Computed values

| Formula | Symmetry | Functional | Result |
|---|---|---|---|
| tetragonal Mn2RhPd9 | P4/mmm, #123 | r2SCAN+SOC | anisotropy constant K 0.31 MJ/m³; magnetic anisotropy ΔE 0.17 meV per magnetic atom; μ₀H_K 0.95 T; magnetic hardness parameter κ 0.76; theoretical maximum energy product 134 kJ/m³ |
| tetragonal BaFeP | P4/nmm, #129 | r2SCAN+SOC | anisotropy constant K 0.38 MJ/m³; magnetic anisotropy ΔE 0.18 meV per magnetic atom |
| cubic NaBaCrH6 | F-43m, #216 | r2SCAN+SOC | anisotropy constant K -0.0009 MJ/m³; magnetic anisotropy ΔE -0.0007 meV per magnetic atom |
| Ni6GeTe2 | I4mm | r2SCAN+SOC | anisotropy constant K 0.0004 MJ/m³; magnetic anisotropy ΔE 0.0002 meV per magnetic atom |
| orthorhombic Pd3Ag | Cmmm, #65 | r2SCAN+SOC | anisotropy constant K 0.026 MJ/m³; magnetic anisotropy ΔE 0.0034 meV per magnetic atom |
| rhombohedral Cr2Ru2N | R-3m, #166 | r2SCAN+SOC | anisotropy constant K 0.21 MJ/m³; magnetic anisotropy ΔE 0.038 meV per magnetic atom |
| orthorhombic CoNiSi | Pnma, #62 | r2SCAN+SOC | anisotropy constant K 0.54 MJ/m³; magnetic anisotropy ΔE 0.11 meV per magnetic atom |
| tetragonal NiPd2Pt5 | I4/mmm, #139 | r2SCAN+SOC | anisotropy constant K 1.51 MJ/m³; magnetic anisotropy ΔE 1.1 meV per magnetic atom; μ₀H_K 17 T; magnetic hardness parameter κ 6.01; theoretical maximum energy product 10 kJ/m³ |
| hexagonal Ni2Pd6Ag | P-6m2, #187 | r2SCAN+SOC | anisotropy constant K -0.23 MJ/m³; magnetic anisotropy ΔE -0.093 meV per magnetic atom |
| orthorhombic CoPd | Cmmm, #65 | r2SCAN+SOC | anisotropy constant K 0.26 MJ/m³; magnetic anisotropy ΔE 0.043 meV per magnetic atom; μ₀H_K 0.60 T; magnetic hardness parameter κ 0.53; theoretical maximum energy product 230 kJ/m³ |
| tetragonal YCoCuGe2 | I-4m2, #119 | r2SCAN+SOC | anisotropy constant K 0.10 MJ/m³; magnetic anisotropy ΔE 0.053 meV per magnetic atom; μ₀H_K 1.1 T; magnetic hardness parameter κ 1.59; theoretical maximum energy product 10 kJ/m³ |
| tetragonal Mn3NiRh12 | P4/mmm, #123 | r2SCAN+SOC | anisotropy constant K -1.00 MJ/m³; magnetic anisotropy ΔE -0.34 meV per magnetic atom |
| orthorhombic CaMgNi10 | Pmmm, #47 | r2SCAN+SOC | anisotropy constant K 0.78 MJ/m³; magnetic anisotropy ΔE 0.075 meV per magnetic atom; μ₀H_K 5.0 T; magnetic hardness parameter κ 2.54; theoretical maximum energy product 30 kJ/m³ |
| Mg4FeRh5 | P4/mmm | r2SCAN+SOC | anisotropy constant K -0.37 MJ/m³; magnetic anisotropy ΔE -0.33 meV per magnetic atom |
| Ni4Pt5Ag | P4/mmm | r2SCAN+SOC | anisotropy constant K -1.08 MJ/m³; magnetic anisotropy ΔE -0.23 meV per magnetic atom |
| MoNi5 | P-62m | r2SCAN+SOC | anisotropy constant K -0.26 MJ/m³; magnetic anisotropy ΔE -0.036 meV per magnetic atom |
| orthorhombic Mn4Rh2As3 | Amm2, #38 | r2SCAN+SOC | anisotropy constant K 0.35 MJ/m³; magnetic anisotropy ΔE 0.075 meV per magnetic atom; μ₀H_K 1.2 T; magnetic hardness parameter κ 0.91; theoretical maximum energy product 106 kJ/m³ |
| Fe2MoAl | Fm-3m | r2SCAN+SOC | anisotropy constant K -0.034 MJ/m³; magnetic anisotropy ΔE -0.0056 meV per magnetic atom |
| tetragonal Sc5Co2Cu | I4/mcm, #140 | r2SCAN+SOC | anisotropy constant K 0.12 MJ/m³; magnetic anisotropy ΔE 0.056 meV per magnetic atom |
| hexagonal MnCoGe | P-62m, #189 | r2SCAN+SOC | anisotropy constant K -0.42 MJ/m³; magnetic anisotropy ΔE -0.051 meV per magnetic atom |
| monoclinic Fe5CoIr6 | C2/m, #12 | r2SCAN+SOC | anisotropy constant K 0.54 MJ/m³; magnetic anisotropy ΔE 0.090 meV per magnetic atom |
| monoclinic AgCr2S4 | P2/m, #10 | r2SCAN+SOC | anisotropy constant K 0.085 MJ/m³; magnetic anisotropy ΔE 0.034 meV per magnetic atom; μ₀H_K 0.46 T; magnetic hardness parameter κ 0.71; theoretical maximum energy product 42 kJ/m³ |
| Fe2Pd2Au | C2/m | r2SCAN+SOC | anisotropy constant K 0.65 MJ/m³; magnetic anisotropy ΔE 0.15 meV per magnetic atom; μ₀H_K 1.5 T; magnetic hardness parameter κ 0.80; theoretical maximum energy product 252 kJ/m³ |
| hexagonal Hf3Zr3CrBi2 | P-62m, #189 | r2SCAN+SOC | anisotropy constant K 0.091 MJ/m³; magnetic anisotropy ΔE 0.11 meV per magnetic atom |
| tetragonal LaCo4Zn8 | I4/mmm, #139 | r2SCAN+SOC | anisotropy constant K 0.10 MJ/m³; magnetic anisotropy ΔE 0.030 meV per magnetic atom |
| SnVF4 | C2/c | r2SCAN+SOC | anisotropy constant K 0.13 MJ/m³; magnetic anisotropy ΔE 0.071 meV per magnetic atom |
| tetragonal Ti2NiPd9 | P4/mmm, #123 | r2SCAN+SOC | anisotropy constant K 0.020 MJ/m³; magnetic anisotropy ΔE 0.022 meV per magnetic atom |
| Co3RuS8 | R-3 | r2SCAN+SOC | anisotropy constant K 0.020 MJ/m³; magnetic anisotropy ΔE 0.0070 meV per magnetic atom |
| monoclinic Ca2CrAsO6 | P21/m, #11 | r2SCAN+SOC | anisotropy constant K 0.0092 MJ/m³; magnetic anisotropy ΔE 0.0061 meV per magnetic atom |